Simulation summary

Compound & Space group & System & Method & Remark & Result \\
\hline
TiPd4Ni3Ge4 (001) surface & P-42m & 12.8 Å thick layer & DFT (PBEsol) & - & net magnetization 0.0 μB per atom \\
AuCoF6 & - & 2D sheet & HSEsol & - & EA 6.7 eV \\
TiCoAl2 & - & film with its surfaces parallel to the (11-20) planes, ca. 8 Å thick, in the ordered crystal's own setting & DFT (PBEsol) & - & electron work function 3.8 eV \\
Ba2CaPt7B2 & C2/m & neutral platinum monovacancy (VPt) (12-fold site), simulation box of 36 atoms & DFT (PBEsol) & - & electronic DOS in a window of about ±0.4 eV centered on the Fermi energy 0.267 states/eV per atom \\
V2W (10-10) surface & P-3m1 & 14.7 Å thick layer & DFT (r2SCAN) & - & mean NN distance 2.516 angstrom; slab thickness d between the centres of the outermost atoms 13.16 angstrom; smallest interatomic separation 2.361 angstrom \\
hafnium molybdate & - & 2D sheet & DFT (r2SCAN) & - & lattice parameter along the a axis 5.862 angstrom; vertical distance between the top and bottom atoms 6.912 angstrom \\
Na2AcYSe4 & P2/m & neutral actinium monovacancy (VAc), 32-atom host supercell, chemical potentials taken from the elemental phases & TPSS & doubtful: it includes the strain energy of another functional's geometry & formation enthalpy 8.5 eV \\
Ba2Ga3Si & P-6m2 & - & BLYP & - & electronic DOS in a window of about ±0.2 eV centered on the Fermi energy 0.589 states/eV per atom \\
Cd4S3Se & R3m & - & hybrid DFT (HSE06) & - & calculated largest gap near E_F 1.675 eV; calculated energy gap between occupied and unoccupied states 1.675 eV \\
Cs2CeI5Br & Cm & - & DFT (r2SCAN) & - & energy of mixing ΔE_mix (reference states: Cs2CeBr6 and Cs2CeI6, both in space group P-3m1) 2.846 meV atom⁻¹ \\
Rh3In & I4/mmm & nickel atom occupying a rhodium lattice site (NiRh) (site 2 of 2), 3.7% Ni substitution & hybrid DFT (HSE06) & - & electronic DOS in a window of about ±0.4 eV centered on the Fermi energy 0.566 states/eV per atom \\
MgCu3Zn2 & P63/mmc & (10-10) surface, 10.8 Å film & hybrid DFT (HSE06) & - & calculated band gap 0.0 eV \\
α-NbPd3 & - & rhenium atom occupying a niobium lattice site (ReNb), site fraction 1/9 & hybrid DFT (HSE06) & - & electronic DOS in a window of about ±0.4 eV centered on the Fermi energy 0.384 states/eV per atom \\
Sr2Sc2Bi2S (100) surface & I4/mmm & 4.9 Å thick layer & DFT (r2SCAN) & - & specific surface energy 0.6 J m-2 \\
Sc2In2S (11-20) surface & R-3m & 3.5 Å thick layer & DFT (PBEsol) & - & specific surface energy 1.0 J m-2 \\
InAl3N2P2 & P3m1 & - & DFT (r2SCAN) & without LO-TO splitting & highest Γ-point phonon frequency 707 cm^-1 \\